compound	space group	system	method	remark	result
gas-phase dissociation PtCl2(cod)⁺ → PtCl2⁺ + cod	-	cod: 1,5-cyclooctadiene	ωB97M-V//ωB97X-D3(BJ)	not checked against measurements	dissociation energy at 0 K 5.05 eV
B diffusion along the Σ11 (332)[1-10] symmetric tilt grain boundary in bcc W	-	-	RPBE	the same calculation in r2SCAN missed its lab check	segregation energy from its most stable site in bulk W (negative if bound) -2.74 eV
amorphous indium zinc oxide (1:5 In:Zn) with one O replaced by N	-	O position with first-shell Zn at 2.08, 2.08 Å and In at 2.20, 2.31 Å in the undefected host, EF at the CB minimum, (1/2)N₂ and (1/2)O₂ as energy references	HSE06	a learned potential made the glass; not checked against measurements, and a related check on crystals missed; one site in one model; includes a lasting rearrangement of the glass	formation energy (charge +1) 5.06 eV
bare (100) face of Si with tilted dimers in p(2×2) periodicity	-	one impact of a neutral 25 eV Xe atom, θ = 0° from the surface normal, impact parameter b = 1.79 Å (Si, top layer) and 0.84 Å (Si, depth 1.4 Å), T_slab = 0 K, depth = 0 at the topmost host atom, negative above	r2SCAN molecular dynamics	one trajectory, not a mean	kinetic energy of the projectile (at 64.5 fs) 14.22 eV; kinetic energy of the projectile (at 70.3 fs) 12.26 eV; kinetic energy of the projectile (at 223.3 fs) 0.21 eV; kinetic energy of the projectile (at 433.3 fs) 1.26 eV; kinetic energy of the projectile (at 601.3 fs) 1.57 eV; kinetic energy of the projectile (at 787.3 fs) 2.12 eV
α-cristobalite SiO₂(101) slab bearing 4.9 single silanols (≡Si-OH) per square nanometer of surface	-	band of the antisymmetric C-H stretch of CH3 bonded to C (8 modes per cell) at the reacting site after the step O-SiMe3* + [AlMe2(OiPr)]2 → O-Al2Me3(OiPr)2* + SiMe4 (earlier: SiMe3(NMe2) binds at O-H and loses NMe2 as HNMe2), 1.6 nm² supercell	r2SCAN+rVV10	not checked against measurements; the product may have lower forms	infrared intensity (per cell, field normal to the surface) 18 km/mol
the reaction N2H4* + Br* → NH2NH* + HBr* on Mo(321) precovered with 6.3 Br per nm²	-	1.11 nm² cell	harmonic transition-state theory on RPBE//rev-vdW-DF2	the layer rearranges into a higher form than its reference, and a lower one may exist	log10 of the forward rate constant in s⁻¹ (200 °C, per site at unit coverages) -5.5; log10 of the forward rate constant in s⁻¹ (300 °C, per site at unit coverages) -2.2; log10 of the forward rate constant in s⁻¹ (400 °C, per site at unit coverages) 0.1; log10 of the backward rate constant in s⁻¹ (300 °C, per site at unit coverages) 2.6
Ru₅₀Zr₅₀ as a non-crystalline solid	-	generated by melt quenching	PBEsol	a learned potential made the glass	density of states at the Fermi level 0.80 states/(eV atom)
ferroelectric orthorhombic hafnium oxide	-	defect pair of a C dopant on an O site and a C dopant on an O site (CO–CO), charge -1, spin 1/2, on the O site with 4 Hf at a mean 2.18 Å and the O site with 4 Hf at a mean 2.18 Å, about C1 symmetry, nucleus: Hf with 6 O at 2.03 to 2.86 Å and 2 C at 2.16 to 2.19 Å, 2.19 Å from the atom with the most spin	HSE06	hardly checked against measurements for such a metal; the electron may be partly the host's own; the orbital term is left out, and may be large; the isotropic part lacks core polarization	principal ¹⁷⁷Hf hyperfine value (smallest in size) -12.0 MHz; principal ¹⁷⁷Hf hyperfine value (middle in size) -13.0 MHz; principal ¹⁷⁷Hf hyperfine value (largest in size) -14.6 MHz
amorphous In-Zn-O with In:Zn = 1:2	-	O atom (of a hydroxyl; neighbours Zn at 1.97 Å (which has 4 O), Zn at 2.19 Å (5 O); H at 0.976 Å; 0.98 Å from the defect) at interstitial H (charge -1; as a hydroxyl; nearest metals Zn at 2.4 Å, Zn at 2.5 Å, Zn at 2.5 Å, Zn at 2.5 Å and In at 3.1 Å)	r2SCAN ΔSCF	a learned potential made the glass; it may ionize in a larger cell; metals trap two of the electrons, and in HSE06 such forms are almost never as stable as charge +1; includes a lasting rearrangement of the glass; without the cell's charged background, about 0.2 eV higher per unit of positive charge	core-level O 1s binding-energy shift (relative to its element's mean in the defect-free film) 0.55 eV
ZrSiO4	I41/amd	La on Zr's site next to La on Zr's site, charge +2, spin 2, about C2 symmetry, nucleus: Zr with 8 O at 2.05 to 2.30 Å, 2.11 Å from the atom with the most spin, mean of 2 alike	DD-PBE0 on HSE06 geometries	the defect's images may have set the spin's place	quadrupole coupling eQVzz/h of ⁹¹Zr 20.1 MHz; net spin on the atom (in its Voronoi cell) -0.016 electrons
CH₃CHCH₂(ads) on Pt(111)	-	-	rev-vdW-DF2	this method missed its lab check	adsorption energy (negative if bound) -1.50 eV; formation energy (against CH4(g) and H2(g)) 1.34 eV
a Ga vacancy near the interface of SiO2 on the polar faces of Al0.25Ga0.75N	-	3.9 Å into the Al0.25Ga0.75N from interface 2, the N face, (000-1), of Al0.25Ga0.75N against SiO2, at a site bonded to 4 N, Fermi level at the VBM of Al0.25Ga0.75N, against α-Ga	r2SCAN	one site in one model; the defect moves or rebonds away from this site; not checked against measurements	formation energy (charge +2) 6.17 eV